First-principles data

According to r²SCAN+rVV10//rev-vdW-DF2, the reaction Ru(cyclo[CH2CHCHCHCHCH])(PhEt)* → Ru(PhEt)* + cyclo[CH2CHCHCHCHCH]* on Ru(10-15) (PhEt: ethylbenzene) (remark: the same calculation in rev-vdW-DF2 missed its lab check; an adsorbate's ring lies on the surface, and has nearly left its metal) has an activation barrier from the adsorbed reactant of 0.33 eV. At the optB88-vdW//rev-vdW-DF2 level, the reaction CH3CH2CH* → CH3CH2C* + H* on Rh(100) (remark: the same calculation in rev-vdW-DF2 missed its lab check) shows an activation barrier from the adsorbed reactant of 0.10 eV. According to r²SCAN+rVV10//rev-vdW-DF2, the elementary step Ir(CH₂CHCH₂)₃* → Ir(CH₂CHCH₂)₂(CH₂CCH₂)* + H* on CO-covered Ir(211) with 7.7 preadsorbed CO per nm² (A = 1.82 nm²) (remark: the same calculation in rev-vdW-DF2 missed its lab check on clean surfaces' barriers) has an activation barrier from the adsorbed reactant of 0.84 eV and an energy of the transition state less that on the clean surface, both relative to the gas of 2.86 eV. According to r²SCAN+rVV10//rev-vdW-DF2, the reaction Mo(PhMe)2* → Mo(cyclo[C(CH2)CHCHCHCHCH])(PhMe)* + H* on Mo(110) precovered with 9.1 O per nm² (A = 1.75 nm²) (remark: the same calculation in rev-vdW-DF2 missed its lab check on clean surfaces' barriers; includes a transfer of charge that depends on the cell, and is probably overstated; the barrier may be too high, as the path starts above the reactants' lowest state; the layer rearranges into a higher form than its reference, and a lower one may exist) has an activation barrier from the adsorbed reactant of 1.23 eV. At the RPBE//rev-vdW-DF2 level, the reaction Al(N(CH3)2)3* → Al(N(CH3)2)2* + N(CH3)2* on Al-terminated RuAl(100) precovered with 3.1 N(CH3)2 per nm² (A = 1.61 nm²) (remark: the layer rearranges into a higher form than its reference, and a lower one may exist; the search may have missed a lower arrangement of the layer; the reactant is unbound in this method, so this means little) shows an activation barrier from the adsorbed reactant of 0.76 eV.